Calculated properties

* an intermediate of the gas-phase protolysis MoO(NH2)3Cl + NH3 → MoO(NH2)4 + HCl, singlet, whose only reacting bonds are the old H-N and the new Mo-N, off the path: ωB97X-D3(BJ) distance between the H and Cl atoms that become bonded in the reaction 2.02 Å, H–Cl Mayer BO (bond made in the reaction) 0.26
* non-crystalline In–Ga–Zn oxide with [In]:[Ga]:[Zn] = 1:2:1, O atom (neighbours Ga at 1.81 Å (which has 4 O), Zn at 1.87 Å (3 O), In at 2.08 Å (5 O); 2.71 Å from the defect) at an O vacancy (charge 0; the missing O was bonded to 1 In, 1 Ga and 1 Zn; nearest metals Ga at 1.7 Å, In at 1.8 Å, Zn at 1.9 Å, Ga at 3.7 Å and In at 4.0 Å): r2SCAN with half a core hole (remark: such values missed their lab check; a learned potential made the glass) O K-edge absorption onset shift relative to the same atom without the defect 0.06 eV, O K-edge XAS centroid shift vs. the same atom in the defect-free structure -0.07 eV
* a-InGaZnO4 (cooling rate 3 K/ps), O atom (bonded to 1 In and 2 Ga; 2.65 Å from the defect) at interstitial H (charge -1; as H on metal; nearest metals Zn at 1.6 Å, Ga at 1.7 Å, Zn at 3.0 Å, Ga at 3.2 Å and In at 3.3 Å): LAK on r2SCAN geometries (remark: such values missed their lab check; a learned potential made the glass; usually not the lowest form at this charge) C_Q(¹⁷O) 3.99 MHz
* gas-phase dissociative ionization e⁻ + Hf(OMe)3(OSiMe3) → Hf(OMe)3⁺ + OSiMe3 + 2 e⁻: ωB97M-V//ωB97X-D3(BJ) (remark: not checked against measurements) E_th (thermochemical, 0 K) 11.93 eV
* amorphous ZrF4, reaction Zr* + 4 F* + 4 HI(g) → Zr vacancy + ZrI4(g) + 4 HF(g) at a top Zr atom (originally bonded to 6 F), 1.39 nm² surface cell: r2SCAN+rVV10 (remark: this method missed its lab check on which materials etch; one site of one small amorphous model) total reaction energy per atom removed 4.11 eV
* amorphous In-Ga-Zn oxide (In:Ga:Zn = 3:1:1), O atom (bonded to 2 In and 1 Zn; 3.57 Å from the defect) at an O vacancy holding one H (charge +1; as H on metal; the missing O was bonded to 1 In and 2 Ga; nearest metals Ga at 1.9 Å, Ga at 2.2 Å, In at 2.8 Å, In at 3.4 Å and In at 3.5 Å): HSE06 on r2SCAN geometries (remark: such values missed their lab check; a learned potential made the glass) C_Q(¹⁷O) 5.66 MHz
* freestanding (100)-oriented Hf0.5Zr0.5O2 thin film 4 cation layers thick, cut from the ferroelectric orthorhombic Pca2_1 phase, polar c axis, layer-by-layer Hf/Zr ordering, 2 adsorbed H2O per face per 26 Å² surface unit cell: r2SCAN+rVV10 (remark: not checked against measurements; sensitive to the arrangement of H) vacuum level offset ΔE_vac (positive polar face minus negative polar face) -0.26 eV
* one adsorbed B atom on an Rh(100) substrate: r2SCAN+rVV10 (remark: the saddle lies beneath the surface; the program warned about an electronic state) shortest adatom–Rh bond length at the saddle point of the hop with the lowest activation energy 1.90 Å, adatom height at the transition state of the easiest hop, relative to the clean surface's outermost atom -0.37 Å, net atomic charge from Bader analysis at the saddle of the easiest hop 0.38 e, Hirshfeld spin moment (absolute value) of the diffusing adatom at the top of the lowest hopping barrier 0.00 Bohr magnetons
* added Mg atom in a-CaMgSi2O6, q = +1, E_F = E_g/2 above the VBM, average of the lowest-energy sites of all cells: PBEsol on r2SCAN geometries (remark: not checked against measurements; a learned potential made the glass; charge or spin leaves the guest in some cells) heat of solution relative to bulk Mg -0.75 eV, insertion energy relative to an isolated Mg atom -2.47 eV
* gas-phase insertion pathway from Si(CH3)4 + GeH2 to CH3GeH2Si(CH3)2CH3: ωB97X-D3(BJ) distance in the product between the formerly bonded Si and C atoms 3.57 Å, Si-C Mayer BO (cleaved bond, product) 0.00, newly formed Si–Ge bond distance in the product 2.37 Å, Mayer bond order of the new Si-Ge bond in the product 0.94, newly formed Ge–C bond distance in the product 1.96 Å, Mayer bond order of the new Ge-C bond in the product 1.06
* layered hexagonal (held flat) GaN with Ca on 8.33% of the cation sites and Zr on 8.33% of the cation sites, clamped to the wurtzite phase's (0001) plane at -2% biaxial strain, one quasi-random Ga40Ca4Zr4N48 cell: DFT (PBEsol) (remark: not checked against measurements) lattice parameter a 3.204 Å, c lattice parameter 5.495 Å
* W occupying an interfacial Si site in the coincidence-matched Si-terminated CoSi2(111)/N-terminated WC-type TaN(0001) heterostructure, on the highest-compression Si site, 1 solute per 0.86 nm², 7:12 surface-cell ratio, 10.9° in-plane rotation, TaN under -2.2% and -2.2% strain: r2SCAN meta-GGA (remark: not checked against measurements; an idealized interface, with no sites tried inside the TaN; a lower structure may exist; the clean interface may be only metastable) energy change on moving the solute from a substitutional site in bulk CoSi2 to the segregation site -0.84 eV